DFT results

When P substituting for O in Ba2ScSbO6 (Fm-3m) (1 in 24) is calculated with DFT (r2SCAN), the net spin moment of the cell is 1 μB and the largest spin moment on one atom is 0.418 μB.